DFT (r2SCAN) predicts that Ga₆BiPO₁₄ (R3m) has a calculated band-gap energy of 1.18 eV.